Calculated properties

1. AgIn3Sb2Te2 (space group P-4m2): HSEsol, of the electrons alone, at long wavelengths birefringence 0.064, refractive index n 3.371
2. NiAs-type PtBi: r2SCAN+rVV10 plasma energy along the a direction 7.57 eV, b-axis plasma frequency 7.57 eV, plasma energy along the c direction 6.61 eV, largest principal plasma frequency 7.57 eV
3. antifluorite Ca2Ge: r²SCAN shear modulus 27 GPa, Young's modulus 66 GPa
4. ScSbSe2S (space group I4/m): r2SCAN+rVV10 V/N 29.0 Å3/atom
5. Rb2TaSbO6 (space group Fm-3m): r²SCAN formation energy -2.24 eV atom⁻¹
6. ThCoBi (space group F-43m): r²SCAN calculated VBM–CBM gap 0.74 eV
7. MnSe (space group P63/mmc): HSE calculated VBM–CBM gap 2.17 eV [observed: MnSe (NaCl type, Fm-3m): band gap 2.5 eV]
8. K2AuBi (space group Cmcm), temperature: 600, bands: hse06, carriers: electrons, doping: 19: perturbation theory (r2SCAN) high-frequency dielectric constant used as input to AMSET 8.1
9. HfSnS3 (space group P21/c): r²SCAN volumetric mass density 5.57 g/cm^3, formation energy with respect to competing phases 45 meV atom⁻¹, cohesive energy 4.94 eV atom⁻¹ [observed: HfSnS3 (orthorhombic, Pnma): density 5.578 g/cm³ (calculated from X-ray cell)]
10. CuPt-ordered InGaP2 (space group R3m), bands: hse06, direction: fastest, kelvin: 300, field: 20, length: 50: ensemble Monte Carlo (on r2SCAN's valleys corrected by HSE06) peak electron drift velocity 2.21 10⁷ cm/s, E-field to attain 90% of max. electron velocity 11 kV/cm, field E_peak of maximum electron drift velocity 16 kV/cm, percentage fall in electron velocity from its maximum on doubling the field 26 %, electron drift velocity at 20 kV/cm 2.10 10⁷ cm/s, electron ⟨E⟩ at 20 kV/cm 0.263 eV
11. Rb2BaPb2UO9 (space group P-3c1), (10-10) surface plane: r²SCAN ionization potential (IP) 5.90 eV
12. Ca2AgN (space group Cmcm): r²SCAN V/N 20.1 Å3/atom